Simulation summary

AlCdAgTe₃ (I4̄2d, tetragonal) by r²SCAN → r2SCAN electronic dielectric constant 7.57
F-43m CdTe(111)A on I41/amd TaBO4(110), fit 2 by r2SCAN+rVV10 → interfacial work of separation 0.295 J/m², shortest interfacial contact distance 2.62 Å, dipole potential step across the interface 0.279 eV
orthorhombic PbBr₂(100) on cubic BaSnO₃(100) by r2SCAN+rVV10 with HSE06 band edges → valence band offset ΔE_v (positive if lower in the substrate) 0.780 eV, conduction band offset ΔE_c (positive if lower in the substrate) 1.71 eV
AlAsP (93.75% P)/GaAs heterojunction on GaAs(001) by HSE06 + SOC → conduction band offset ΔE_c (positive if lower in the first layer) 0.313 eV, valence band offset ΔE_v (positive if lower in the second layer) -0.880 eV, computed energy gap of the first layer 1.87 eV, computed energy gap of the second layer 1.30 eV